First-principles data

[PBEsol] cubic diamond (carbon), Zn_C defect, neutral, 2 unpaired electrons (remark: rough, as its spin state depends on the k-points): Zn self-force constant along the softest principal axis = 23.2 eV/Å², Zn self-force constant in the principal direction of intermediate stiffness = 23.2 eV/Å², maximum principal value of the onsite force-constant tensor Φ_ii of the zinc atom = 40.5 eV/Å²